First-principles data

| crystal | symmetry | system | functional | remark | diffusion activation energy at constant vacancy concentration [eV] |
|---|---|---|---|---|---|
| TiSi₂ | Cmcm | vacancy-assisted Mg migration, on Si's site, paired with a vacancy of Si, axes a < c < b | r2SCAN meta-GGA | this method missed its lab check | 0.80 |